We ran PBEsol on a single Au adatom on Mo(100) and found that its shortest distance to an Mo atom at the transition state of the lowest-barrier hop is 2.63 angstrom, its height above the topmost atom of the clean surface at the saddle point of the lowest-barrier hop is 1.99 angstrom, its net Bader charge at the saddle point of the lowest-energy hopping path is -0.58 e and its absolute value of the Hirshfeld-projected spin moment on the adatom, easiest-hop TS is 0.00 μB.